* VSi$_2$ (P6$_2$22, hexagonal), O interstitial, a further low-energy site, O surrounded by 2 Si and 1 V, offset 1.39 Å from the closest undisplaced Si position: r2SCAN (remark: not checked against measurements) relative energy (above r2SCAN's most stable site, which has O next to 2 Si and 2 V; without zero-point energy) 0.05 eV